cubic InP in F-43m; HSE06 with spin-orbit coupling where it matters, at 300 K; hole density-of-states effective mass (HSE06) 0.88 mₑ
CdP2 in Pna21; HSE06 with spin-orbit coupling where it matters, at 300 K; hole density-of-states effective mass (HSE06) 1.05 mₑ
chalcopyrite CdSiAs2 in I-42d; HSE06 with spin-orbit coupling where it matters, at 300 K; hole density-of-states effective mass (HSE06) 0.29 mₑ